Calculated properties

When SrAgHf7O16 (P1) is calculated with r²SCAN (remark: the magnetic order is undecided), the magnetization M is 0.04 μ_B/atom. When LaTiBi3 (Pbcm) is calculated with r²SCAN+rVV10, the magnetization M is 0.00 μ_B/atom. We ran r²SCAN+rVV10 on Nb₂AlC MAX phase and found that its magnetization M is 0.00 μ_B/atom. When Sr₂NiNbO₆ (No. 87) is calculated with r²SCAN (remark: the magnetic order is undecided), the magnetization M is 0.00 μ_B/atom. We ran r²SCAN on AlGeTe₃ (No. 162) and found that its magnetization M is 0.00 μ_B/atom. When Ir₄Al (No. 87) is calculated with r²SCAN, the magnetization M is 0.00 μ_B/atom. When Tb₅Sb₄Te (No. 71) is calculated with r²SCAN (remark: 4f moments left out), the magnetization M is 0.00 μ_B/atom. When Zr4Co2N (Fd-3m) is calculated with r²SCAN, the magnetization M is 0.00 μ_B/atom. We ran r²SCAN on Ca₇FeNb₈F₄₈ (No. 2) (remark: the magnetic order is undecided) and found that its magnetization M is 0.06 μ_B/atom. When Dy₂ThGa₄ (No. 71) is calculated with r²SCAN (remark: 4f moments left out; the magnetic order is undecided), the magnetization M is 0.04 μ_B/atom. When Th₃NbC₄ (No. 221) is calculated with r²SCAN+rVV10, the magnetization M is 0.00 μ_B/atom. We ran r²SCAN+rVV10 on claudetite (As2O3) (P21/c) and found that its magnetization M is 0.00 μ_B/atom. We ran r²SCAN0 on Ca₂₆MnO₂₇ (No. 225) (remark: the magnetic order is undecided) and found that its magnetization M is 0.09 μ_B/atom. We ran r²SCAN on La₃Pt₄In₇ (No. 12) and found that its magnetization M is 0.00 μ_B/atom. We ran PBEsol on Cu2CdGeTe4 (I-42m) and found that its magnetization M is 0.00 μ_B/atom. We ran r²SCAN+rVV10 on Ag8Hg4Ge3NbTe8S8 (C2) and found that its magnetization M is 0.00 μ_B/atom. We ran HSE06 on Ba3Fe3Ge2NbO14 (P321) (remark: the magnetic order is undecided) and found that its magnetization M is 0.22 μ_B/atom. We ran r²SCAN on BaRu₂O₆ (No. 162) and found that its magnetization M is 0.00 μ_B/atom. We ran r²SCAN on La₁₅LuSi₂₄O₇₂ (No. 1) and found that its magnetization M is 0.00 μ_B/atom. When ZnSO₄ (zinc sulphate) (No. 82) is calculated with HSE06, the magnetization M is 0.00 μ_B/atom. We ran r²SCAN on Sc2BiP (P63/mmc) and found that its magnetization M is 0.00 μ_B/atom. We ran r²SCAN on CsCl-type YIn and found that its magnetization M is 0.00 μ_B/atom. When Er₂CI₂ (No. 164) is calculated with r²SCAN+D4 (remark: 4f moments left out), the magnetization M is 0.00 μ_B/atom. When ScSbS₃ (No. 166) is calculated with r²SCAN+rVV10, the magnetization M is 0.00 μ_B/atom. When Nb5As4 (I4/m) is calculated with r²SCAN, the magnetization M is 0.00 μ_B/atom. When CoSn₃Ge₈Te₁₂ (No. 1) is calculated with r²SCAN, the magnetization M is 0.00 μ_B/atom. We ran r²SCAN on FeSi₂₃O₄₈ (No. 5) (remark: the magnetic order is undecided) and found that its magnetization M is 0.06 μ_B/atom. When MgAg₇Zn₄ (No. 65) is calculated with r²SCAN, the magnetization M is 0.00 μ_B/atom. We ran r²SCANh on ordered Mg₀.₇₅Zn₀.₂₅S (No. 31) and found that its magnetization M is 0.00 μ_B/atom. When NaGeP (No. 186) is calculated with r²SCAN+rVV10, the magnetization M is 0.00 μ_B/atom. We ran HSE06 on double perovskite LiLa₂TaO₆ and found that its magnetization M is 0.00 μ_B/atom. We ran HSE06 on Ag2BeSiSe4 (I-4) and found that its magnetization M is 0.00 μ_B/atom.